Simulation summary

We ran r2SCAN on Se-site P (P_Se) (site 2 of 4) in Cd3SSe2 in P3m1 (8.33% P substitution) (remark: doubtful: the moment doesn't fit the electron count, so bands are partly filled on this k-mesh) and found that its calculated largest eigenvalue gap in the neighborhood of the Fermi level is 0.794 eV and its calculated energy gap between occupied and unoccupied states is 0.000 eV.

We ran vdW-DF2 on Te substituting for Cl in trigonal Na3InCl6 in P-31c (1 in 24) and found that its net spin magnetic moment per cell is 1 μB and its largest atomic spin magnetic moment is 0.437 μB.

When Ti-site Nb (Nb_Ti) in MgTiTa2O8 in C2 (1-in-4 replacement) is calculated with r2SCAN, the net spin magnetic moment per cell is 1 μB.

When O-site Ge (Ge_O) in ferroelectric lithium tantalate (1-in-24 replacement) is calculated with SevenNet-0 (machine-learned potential), the energy of substitution is 8.5 eV.